{"compound": "CoCuCrS4", "space_group": "P222", "method": "DFT-LDA", "remark": "doubtful", "energy of mixing from Cu2CrS4 and Co2CrS4 in the P-42m structure [meV/atom]": 32.04}